First-principles data

At the r²SCAN+rVV10 level, trigonal PdNa$_{6}$Cs$_{2}$ (P-3m1) shows a vacuum-level shift from one side of a freestanding layer to the other of 0.00 eV, a calculated band gap shift of the free-standing single layer relative to the bulk of 0.00 eV and a layer exfoliation energy of 12.3 meV Å⁻².